Q: What does optB88-vdW give for WPt3 (P4/mmm)?
A: The formation energy is -0.25 eV per atom.